{"formula": "MoP", "sg": "P-6m2", "case": "interstitial Na", "xc": "DFT (r2SCAN)", "Bader charge on Na [e]": 0.68, "Na site moment, m(Na) [Bohr magnetons]": 0, "Ω_rel [Å3]": 16.7, "nearest Na–P separation [Å]": 2.18, "nearest Na–Mo separation [Å]": 2.54}